At the r2SCAN level, Sc2TcO5 (space group C2/c) shows a calculated density of 4.72 g/cm^3 and a cohesive energy per atom of 6.57 eV atom⁻¹.
At the r2SCAN level, Pt2ZnGa (space group #139) shows a calculated density of 15.14 g/cm^3, a cohesive energy per atom of 4.53 eV atom⁻¹ and an electronic density of states at the Fermi level N(E_F) of 0.21 per eV per atom.
According to r2SCAN, K2SrTc2O5F2 (space group #11) has a calculated density of 4.42 g/cm^3, a formation energy with respect to competing phases of 63 meV/atom and a cohesive energy per atom of 5.01 eV atom⁻¹.
At the r²SCAN+U+rVV10 level, Bi2VO4 (space group #14) shows a calculated density of 8.23 g/cm^3 and a formation energy with respect to competing phases of 56 meV/atom.